Calculated properties

trigonal WAlN2 (P3m1), +1.5% biaxial strain in the (0001) plane
functional: DFT-PBE
electronic density of states near the Fermi level (within about 0.2 eV): 0.707 states/eV per atom
mean Fermi speed: 2.321 10⁵ m/s
E(ε) − E(0): 6.292 meV per atom
direction-averaged in-plane stress σip (positive for tension): 6.151 GPa

VWO5 (I4mm), at 2.5 GPa
functional: DFT-r2SCAN
electronic density of states near the Fermi level (within about 0.2 eV): 0.310 states/eV per atom